Crystal & Space group & System & Functional & Calculated bandgap [eV] \\
\hline
Ba$_{2}$In$_{2}$Bi$_{2}$P(010) surface & C2/m, #12 & 4.3 Å thick film & HISS & 0.00 \\
Ba$_{2}$Au$_{6}$Ge$_{3}$(10-10) surface & P-62m, #189 & 20.5 Å thick film & HSE06 & 0.00 \\
NiBi$_{4}$ & P4/nbm, #125 & - & HSE06 & 0.00 \\
CdSnSb$_{2}$ & - & slab model of the (110) surface, approximately 14 Å thick, with P on the outermost Sb sites & HSEsol & 0.67 \\